the (10-13)[1-210] symmetric tilt grain boundary in hcp Zr; LAK + Landauer transport (remark: the same calculation in r2SCAN missed its lab check); area-specific resistance: 3.21 fΩ m²; mean electron reflectivity: 63.4 %; area-normalised Landauer conductance, G/A: 0.1977 ×10¹⁵ S/m²
amorphous-phase InGaZnO4, O atom (neighbours Ga at 1.81 Å (which has 4 O), Ga at 1.85 Å (4 O), Zn at 2.08 Å (4 O)), defect-free, quenched sample 5, 1 eV broadening, energy scale calibrated to ZnO's measured peak; LAK with a full core hole on r2SCAN geometries (remark: such values missed their lab check; a learned potential made the glass); O K-edge absorption onset at a cross section of 0.25 Mb: 532.67 eV; O K-edge XAS centroid (528–548 eV): 538.46 eV; oxygen K-shell absorption peak energy Ep (only peak): 535.6 eV
the Si vacancy on Pd/Si-terminated Fe2P-type Pd2Si(11-21), top atoms shifted to the lowest form found in the cut's own cell; PBEsol + transition-state theory with r2SCAN vibrations (remark: the same calculation in r2SCAN missed its lab check on pure metals' adatoms; the vibrations may not be converged with the k-points; may depend on the cell's size; may not be converged with the cell's size; the crystal distorts easily, so it may depend on the cell; may be far off, as the crystal is nearly unstable); log10 of the surface-defect hopping diffusivity in cm²/s at 300 °C, transverse to [11-2]: -16.7; log10 surface mass diffusivity δD [cm³/s], stoichiometric crystal, across [11-2], 100 °C: -45.7; log10 surface mass diffusivity δD [cm³/s], stoichiometric crystal, across [11-2], 300 °C: -32.9; log10 surface mass diffusivity δD [cm³/s], stoichiometric crystal, across [11-2], 400 °C: -29.4
fully oxygen-covered TiN(111), with the O adatoms extending the N sublattice and a third of them carrying H, surface O atom (bonded to 3 Ti, and to Ga of the adsorbate; level with the adsorbate-free surface's top heavy atom) beside intact adsorbed GaMe3, coverage 1.08 per nm²; r2SCAN+rVV10 (remark: an idealized termination); minimum bond distance r_min(O–Ti): 2.04 Å; largest bonded O–Ti distance: 2.05 Å; surface–adsorbate O–Ga bond length: 2.12 Å
β-Si3N4(0001) with 6.0 Si-H and 6.0 NH per nm², band of the bend of SiH bonded to three N (mixed with the antisymmetric Si-N stretch of NH bonded to two Si; the higher in wavenumber of 2 such; 3 modes per cell), 1.5 nm² cell; PBEsol (remark: not checked against measurements; less sure, as it couples to atoms that were held; rough, from few k-points); IR band intensity per simulation cell (sum over both field directions parallel to the surface): 2.3 km/mol
gas-phase reaction SiH2Et2 → SiHEt2 + H; ωB97M(2)//PBE0-D3(BJ); reaction enthalpy for bond cleavage at 298 K: 392.6 kJ mol⁻¹
the reaction CH2COH* → CHCOH* + H* on Rh(111); optB88-vdW//rev-vdW-DF2 (remark: not checked against measurements); ΔEr (each adsorbed species calculated separately): -0.30 eV
HfO2 in the tetragonal P42/nmc structure with Al replacing 6.25% of the cations, charge-balanced by vacancies on 1.56% of the O sites, clamped to the polar phase's (001) plane at +1% biaxial strain, in its own lowest orientation, one quasi-random Hf30Al2O63 cell; HSE06 on r2SCAN+rVV10 geometries (remark: the same calculation in r2SCAN+rVV10 missed its lab check; the tetragonal cell is distorted, and is tetragonal only on average); energy difference from the polar Pca2_1 film, E − E_film(Pca2_1): 20.5 meV per formula unit
(0001) face of low quartz (α-SiO2), terminated by geminal silanols at 9.7 per nm², Cl atom (bonded to Ta; Cl-Ta 2.26 Å) of intact adsorbed TaCl5, coverage 0.70 per nm²; PBEsol ΔSCF on r2SCAN+rVV10 geometries (remark: not checked against measurements); shift in chlorine 2p3/2 binding energy from that of chlorine bonded to tantalum at a distance of 2.27 Å in TaCl5 vapour: -1.00 eV
diamond cubic Si [Fd-3m, cubic], nearest-neighbor O_i–Se_Si pair, charge 0, Cs symmetry; r2SCAN; average distance between the defect O and its 2 neighbouring Si atoms in a supercell of 64 lattice sites sampled at a single k-point: 1.618 Å; total spin magnetic moment: 0 μ_B
ZrO2 in the tetragonal P42/nmc structure with In replacing 6.25% of the cations, charge-balanced by vacancies on 1.56% of the O sites, clamped to the polar phase's (001) plane at -2% biaxial strain, in its own lowest orientation, one quasi-random Zr30In2O63 cell; PBEsol (remark: not checked against measurements); mean optical dielectric constant: 5.55
reaction TiCl4(g) + 1/2 [AlCl3]2(g) + 7/2 H2(g) → TiAl(s) + 7 HCl(g); r2SCAN+rVV10//rev-vdW-DF2 (remark: this method missed its lab check, putting depositions too far uphill); ΔEel for the reaction: 7.97 eV; Gibbs reaction energy at 200 °C, all gases at 1 bar each: 6.56 eV; Gibbs reaction energy at 300 °C, all gases at 1 bar each: 6.26 eV; Gibbs reaction energy at 400 °C, all gases at 1 bar each: 5.97 eV